Calculations on gaseous Co(NH2NH)(acac) (acac: acetylacetonate) with PW6B95-D3(BJ)//ωB97X-D3(BJ) (remark: a ground state's spin is unsure) yield an energy of the doublet relative to the quartet of -0.2 kJ/mol. With CCSD(T)//ωB97X-D3(BJ), we obtain for the gas-phase dissociation MeCHO → CH3CO + H (parent molecule: acetaldehyde) (remark: not checked against measurements) a bond strength (BDE, 0 K) of 3.78 eV. With r²SCAN+rVV10, we obtain for CO adsorbed on bare Mo(110) (coverage 0.89 per nm², intact) (remark: this method missed its lab check) a ΔE_ads (negative means binding) of -2.19 eV. Calculations on SiCl4 adsorbed on bare Ir(111) (coverage 0.98 per nm², intact) with r²SCAN+rVV10 (remark: at best metastable, as a reacted form is lower in r2SCAN+rVV10) yield a net Bader charge of the adsorbate of -0.17 e and a ΔΦ of -0.07 eV. With r²SCAN+rVV10, we obtain for one CO molecule in amorphous SiO2 (at one cell's lowest site, centred 3.26 Å from the nearest atom of the undisturbed glass, closest contact C to O 3.16 Å, at rest) (remark: a learned potential made the glass) a highest harmonic frequency from the guest-only partial Hessian of 2190 1/cm, a 2nd largest harmonic wavenumber of the guest species with the host immobilized of 130 1/cm, a guest harm. vib. freq. (3rd highest, glass fixed) of 80 1/cm, a harmonic wavenumber ν̃ of the 4th highest guest mode in a rigid glass matrix of 70 1/cm, a harmonic wavenumber ν̃ of the 5th highest guest mode in a rigid glass matrix of 40 1/cm and a harmonic wavenumber ν̃ of the 6th highest guest mode in a rigid glass matrix of 30 1/cm. Calculations on the reaction CH2NH* → CH2N* + H* on N/Ti-terminated TiN(100) with RPBE//rev-vdW-DF2 yield an activation energy (E_a) relative to the adsorbed reactant state of 1.13 eV and a transition-state energy referenced to the vapour-phase reactant of 0.66 eV. Calculations on an O atom (neighbours Ga at 1.83 Å (which has 4 O), Ga at 1.86 Å (3 O), Zn at 1.97 Å (4 O); 3.02 Å from the defect) at an O vacancy (charge 0; the missing O was bonded to 1 In, 1 Ga and 1 Zn; nearest metals Zn at 1.3 Å, Ga at 2.0 Å, In at 2.4 Å, Ga at 3.2 Å and Ga at 3.5 Å) in amorphous InGaZnO4 cooled from the melt at 270 K/ps with LAK on r²SCAN geometries (remark: such values missed their lab check; a learned potential made the glass) yield a ¹⁷O quadrupolar coupling constant C_Q of 3.34 MHz and an asymmetry parameter η of the electric field gradient tensor of 0.48. With r²SCAN+rVV10, we obtain for the reaction BCl3(g) + H* → BCl2* + HCl(g) (exchange with a surface group; the two bonds swap partners) at a surface Si atom at a step's edge on H-covered Si(001)-2×1 with unrebonded SB steps (4.73 nm² cell) (remark: not checked against measurements) an activation barrier relative to the adsorbed state of 1.97 eV, a transition-state energy relative to the separated reactants of 1.67 eV, a backward barrier from the adsorbed products of 1.26 eV and an overall barrier height, largest energy difference between any state and a later, higher one, counting desorption of 1.97 eV. Calculations on the reaction [CHO2]* + MoCl5 → Cl* + [CHO2]MoCl4* at a full inhibitor layer of HCOOH (bound by HCOOH + OH* → CHO2* + H2O; 4.5 per nm²) on amorphous Al2O3 surface with an OH density of 7.2 nm⁻² (supercell area 1.11 nm², p_gas = 10 Pa) with transition-state theory on rev-vdW-DF2//r²SCAN+rVV10 (remark: not checked against measurements; an unconfirmed saddle; one patch of a glass that a learned potential made; the slab has a lower form; with estimated vibrations) yield a log10[k(400 °C)/s⁻¹] for the adsorbed precursor state reacting of 3.3. With CCSD(T)//PBE0-D3(BJ), we obtain for the gas-phase reaction Al(C2H5)2(EtCp) → AlH(C2H5)(EtCp) + C2H4 (remark: the same calculation in ωB97M-V missed its lab check) an enthalpy of reaction at 298 K of 110.6 kJ/mol. Calculations on a surface O atom (bonded to H and 2 Zr; 0.1 Å above the adsorbate-free surface's top heavy atom) beside reacted H2O2 (split into HO2 (on Zr) and H (on O)) on pristine (-111) facet of m-ZrO2 (θ = 0.75 nm⁻²) with PBEsol ΔSCF on r²SCAN+rVV10 geometries (remark: its lab check passed, but had no case like this; other products may be lower) yield an O 1s binding energy (referenced to the vacuum level of the adsorbate-free surface, calibrated to one measured line) of 536.86 eV and an O 1s binding energy shift relative to the substrate peak of 1.52 eV. With r2SCAN, we obtain for polar orthorhombic (Pca21) ZrO2 with Gd on 12.5% of the cation sites, Si on 6.25% of the cation sites and compensating vacancies on 3.12% of the O sites (stress-free, one quasi-random Zr26Gd4Si2O62 cell, single domain, axis 1 the long one and 3 along the polarization as counted from fluorite) (remark: not checked against measurements; the polar phase is strongly distorted) a piezoelectric stress coefficient e31 of -0.38 C/m², a piezoelectric stress coefficient e32 of -0.93 C/m², a piezoelectric stress coefficient e15 of 0.08 C/m² and a piezoelectric stress coefficient e24 of 0.75 C/m². With DD-PBE0, we obtain for interstitial H in amorphous Ga-Zn oxide (Ga:Zn = 5:1) (174-atom sample no. 7, Fermi level at the conduction band minimum, against ½H2) (remark: a learned potential made the glass; the activation energy is too high, to judge by measurements) a sum of the lowest formation energy and the long-range migration barrier, charge +1 of 1.62 eV. With r2SCAN, we obtain for migration of the Ca interstitial in ferroelectric orthorhombic hafnium oxide (path: the lowest for long-range travel along one line, charge +2) (remark: depends on the cell's size; a rival form or path lies close; not checked against measurements) a migration volume (positive if pressure raises the barrier) of 5.7 Å3, a slope of migration energy vs. tensile biaxial strain in the (001) plane of -199 meV/% and a change in migration barrier per unit tensile strain, uniaxial stress along [100] of -157 meV/%. With HSE06 on r²SCAN geometries, we obtain for an O atom (neighbours In at 2.14 Å (which has 6 O), In at 2.15 Å (4 O), In at 2.22 Å (6 O); 2.65 Å from the defect) at interstitial H (charge -1; as H on metal; nearest metals Zn at 1.7 Å, In at 1.8 Å, Zn at 3.0 Å, In at 3.2 Å and In at 3.3 Å) in indium zinc oxide (amorphous, 2 In per 1 Zn) (remark: such values missed their lab check; a learned potential made the glass; usually not the lowest form at this charge) a ¹⁷O quadrupolar coupling constant C_Q of 4.37 MHz and an asymmetry parameter η of the electric field gradient tensor of 0.08. Calculations on CsCl-type MgRh (Pm-3m) (averaged over orientations, single crystal with fully diffuse surfaces) with PBEsol + a Boltzmann size-effect model (remark: not checked against measurements; its bulk resistivity comes from a calculation that missed its lab check) yield a square-wire resistivity at 295 K and 5 nm linewidth of 20.1 micro-ohm cm, a square-wire resistivity at 295 K and 10 nm linewidth of 12.5 micro-ohm cm, a square-wire resistivity at 295 K and 20 nm linewidth of 8.61 micro-ohm cm and a square-wire resistivity at 295 K and 50 nm linewidth of 6.32 micro-ohm cm.